Calculated properties

When FeSbO2Cl [P1] is calculated with r2SCAN+U+rVV10, the energy above the hull (EAH) is 28 meV/atom, the density ρ is 5.08 g cm⁻³ and the ΔEf with SOC is -1.405 eV atom⁻¹.
We ran r2SCAN on trigonal SrPt6B4 [P-3m1] (remark: metallic, and in good metals electrons carry most of the heat) and found that its B/G ratio is 6.06, its speed of longitudinal sound waves is 4.20 km s⁻¹, its shear sound velocity is 1.54 km s⁻¹, its average sound velocity is 1.75 km s⁻¹, its characteristic Debye temperature Θ is 208 K and its lower limit of lattice thermal conductivity is 0.65 W m-1 K-1.
When monoclinic U4PSe3 [P2/m] is calculated with r2SCAN, the DOS at EF with SOC is 0.53 per eV per atom.
When orthorhombic TiPd3Al [Cmcm] is calculated with r2SCAN, the abs(CQ) for Al is 2.59 MHz and the highest ν_NQR(Al) is 0.769 MHz.
We ran r2SCAN on cubic ScHfRhIr [F-43m] and found that its orbital-resolved DOS at EF for Sc 3d (eV⁻¹ per Sc atom) is 0.36, its orbital-resolved DOS at EF for Hf 5d (eV⁻¹ per Hf atom) is 0.53, its orbital-resolved DOS at EF for Rh 4d (eV⁻¹ per Rh atom) is 0.74 and its orbital-resolved DOS at EF for Ir 5d (eV⁻¹ per Ir atom) is 0.40.
When Ba4SrAl6 [P-6m2] is calculated with r2SCAN, the elastic shear modulus is 16.8 GPa, the elastic modulus (E) is 42.3 GPa, the Poisson's ratio is 0.26, the density ρ is 3.78 g cm⁻³, the bulk modulus (K) is 28.9 GPa and the elastic anisotropy index Aᵁ is 0.27.
When orthorhombic Hf2PtZn [Amm2] is calculated with r2SCAN, the elastic shear modulus is 57.9 GPa, the elastic modulus (E) is 154 GPa, the Poisson's ratio is 0.33, the density ρ is 13.9 g cm⁻³, the bulk modulus (K) is 151 GPa and the elastic anisotropy index Aᵁ is 2.3.
When orthorhombic CaPd2Ga5 [Immm] is calculated with r2SCAN, the heat of formation is -0.54 eV atom⁻¹.